| formula | space group | system | functional | remark | calculated energy band gap [eV] |
|---|---|---|---|---|---|
| In2S2Te | R3m | uniaxial strain ∥ [0001]: -0.75% | HSE06+D3(BJ) | - | 0.00 |
| Pb2AgLiTe2F2 | P-4m2 | - | HSE06 hybrid DFT | - | 1.53 |
| Sc3Al | Pm-3m | on the lattice of Sc3Sn | HSEsol | - | 0.00 |
| CIN | Pmmn | - | evGW@r²SCAN | - | 8.30 |
| NiBa3O4 | R-3c | - | PBEsol+DMFT | - | 2.96 |
| GaAu2Mg | P63/mmc | +1.5% (11-20) biaxial strain | GGA-PBEsol | - | 0.00 |
| Bi4In2CuAu | P3m1 | - | N12 | - | 0.00 |
| Sn3SeTe2 | P-3m1 | uniaxial strain ∥ [0001]: +1% | AM05 | - | 0.00 |
| Ir2CoRuSi2 | P3m1 | - | HSE06 hybrid DFT | - | 0.00 |
| Ni6NAsBi2 | Fm-3m | - | HSE06 hybrid DFT | - | 0.00 |
| MnZn4Se4Te | I-4 | lattice fixed to that of Cd4MnSe4Te | r²SCANh | - | 1.52 |
| Ba2GaTaO6 | Fm-3m | - | HSE06 hybrid DFT | - | 5.54 |
| ordered In0.25Al0.75Sb | Fmmm | - | GGA-PBEsol | - | 0.00 |
| Sb2STe2 | P2/m | +2% axial strain along [010] at fixed cross-section | PBEsol+D3 | doubtful: the gap is so narrow that the bands may be crossed or inverted | 0.13 |
| NbVTiN3 | P3m1 | - | SCAN | - | 0.00 |
| AuIr2Zr | P4/mmm | uniaxial strain ∥ [001]: -1% | HSE06 hybrid DFT | - | 0.00 |